First-principles data

When orthorhombic ZrSi<sub>3</sub>C<sub>4</sub> in Amm2, #38 is calculated with PBEsol, the lowest optical phonon at the zone centre (negative if imaginary) is 146.7 cm⁻¹, the mean electronic relative permittivity is 10.87 and the long-wavelength refractive index (mean over directions) is 3.297.
We ran PBEsol on tetragonal Mn<sub>2</sub>NbHf in P4/mmm, #123 and found that its elastic constant C12 is 112.4 GPa, its elastic constant C13 is 116.2 GPa, its elastic constant C33 is 377.6 GPa, its elastic constant C44 is 59.38 GPa, its largest spin moment on one atom is 0.264 μB and its Poisson's ratio (Hill average) is 0.322.